We ran DFT (r²SCAN) on ScVO3 (space group Pnma) (start: r²SCAN) and found that its band gap of the r2SCAN starting point for G0W0 is 0.25 eV.
We ran DFT (r²SCAN) on Co2 Mg1 Mn2 O8 (space group Imm2) (start: r²SCAN) and found that its band gap of the r2SCAN starting point for G0W0 is 1.38 eV.
When murdochite-type Ni6MnO8 (start: r²SCAN) is calculated with DFT (r²SCAN), the band gap of the r2SCAN starting point for G0W0 is 1.91 eV.
When As2 Co1 O6 (space group P-31m) (start: r²SCAN) is calculated with DFT (r²SCAN), the band gap of the r2SCAN starting point for G0W0 is 1.88 eV.
When Mn5O8 (space group C2/m) (start: r²SCAN) is calculated with DFT (r²SCAN), the band gap of the r2SCAN starting point for G0W0 is 1.00 eV.
When trirutile Cr2WO6 (start: r²SCAN) is calculated with DFT (r²SCAN), the band gap of the r2SCAN starting point for G0W0 is 1.22 eV.
When PbVO3 (space group P4mm) (start: r²SCAN) is calculated with DFT (r²SCAN), the band gap of the r2SCAN starting point for G0W0 is 1.17 eV.
We ran DFT (r²SCAN) on double perovskite Ba2NiMoO6 (start: r²SCAN) and found that its band gap of the r2SCAN starting point for G0W0 is 2.35 eV.
When double perovskite strontium copper tellurate (start: r²SCAN) is calculated with DFT (r²SCAN), the band gap of the r2SCAN starting point for G0W0 is 1.12 eV.
We ran DFT (r²SCAN) on α-bismuth ferrite (start: r²SCAN) and found that its band gap of the r2SCAN starting point for G0W0 is 1.92 eV.
We ran DFT (r²SCAN) on Hf1 O6 V2 (space group C2/m) (start: r²SCAN) and found that its band gap of the r2SCAN starting point for G0W0 is 0.92 eV.
We ran DFT (r²SCAN) on α-vanadyl sulfate (start: r²SCAN) and found that its band gap of the r2SCAN starting point for G0W0 is 1.35 eV.
We ran DFT (r²SCAN) on Ba1 Co1 O6 Te1 (space group P312) (start: r²SCAN) and found that its band gap of the r2SCAN starting point for G0W0 is 0.90 eV.
We ran DFT (r²SCAN) on In2V2O7 (space group C2/m) (start: r²SCAN) and found that its band gap of the r2SCAN starting point for G0W0 is 0.31 eV.